Simulation summary

- 3C-silicon carbide, -2% biaxial strain in the (001) plane: PBE+D3 wavenumber of the lowest-lying optical phonon at the Brillouin zone centre (negative if imaginary) 804.6 cm⁻¹
- K2CuAs (Cmcm): GGA-PBE wavenumber of the lowest-lying optical phonon at the Brillouin zone centre (negative if imaginary) 62.25 cm⁻¹
- hexagonal MoWS₄ (P6̄m2), +1.2% uniaxial strain along [0001]: PBE+D3(BJ) wavenumber of the lowest-lying optical phonon at the Brillouin zone centre (negative if imaginary) 30.03 cm⁻¹, orientationally averaged electronic relative permittivity εr,∞ 11.92
- alpha-quartz silicon dioxide, -1% biaxial strain in the (0001) plane: GGA-PBEsol wavenumber of the lowest-lying optical phonon at the Brillouin zone centre (negative if imaginary) 125.2 cm⁻¹, orientationally averaged electronic relative permittivity εr,∞ 2.507; vs expt.: unstrained SiO2 (α-quartz, P3121): electronic permittivity 2.4
- orthorhombic SnGeSe₂ (Pmc2₁), -3% uniaxial strain along [100]: rVV10 wavenumber of the lowest-lying optical phonon at the Brillouin zone centre (negative if imaginary) 28.52 cm⁻¹
- rhombohedral Sb₂Te₃ (antimony tritelluride) (R3̄m), +2% biaxial strain in the (0001) plane: PBE+D3(BJ) wavenumber of the lowest-lying optical phonon at the Brillouin zone centre (negative if imaginary) 51.81 cm⁻¹
- hexagonal AlInO₃ (P6₃/mmc), on the lattice of InGaO3: GGA-PBEsol wavenumber of the lowest-lying optical phonon at the Brillouin zone centre (negative if imaginary) 87.63 cm⁻¹
- Cu3Au-type InLa₃, +2% biaxial strain in the (110) plane: GGA-PBE wavenumber of the lowest-lying optical phonon at the Brillouin zone centre (negative if imaginary) 38.65 cm⁻¹